Calculated properties

We ran DFT-LDA on MoVS2Se2 in P3m1 and found that its average DOS within approximately ±0.4 eV of the Fermi level is 0.415 states/eV per atom and its maximum site-projected spin moment is 0.000 Bohr magnetons.

When the point defect Ga_Zn in CdSeTeZn in R3m (1-in-7 replacement) is calculated with GGA-PBE (remark: doubtful: the moment doesn't fit the electron count, so bands are partly filled on this k-mesh), the total magnetization of the cell is 0.778 Bohr magnetons and the maximum site-projected spin moment is 0.262 Bohr magnetons.

When the (100) surface plane of TiSi (titanium monosilicide) in Cmmm (7.2-Å-thick slab) is calculated with r2SCAN+rVV10, the average DOS within approximately ±0.2 eV of the Fermi level is 0.603 states/eV per atom.

We ran GGA-PBEsol on the point defect V_S^{0} (site 1 of 2) in 4H-zinc monosulfide (supercell of 32 atoms) and found that its mean outward NN displacement Δr around the defect is -0.214 Å and its largest displacement of a host atom is 0.547 Å.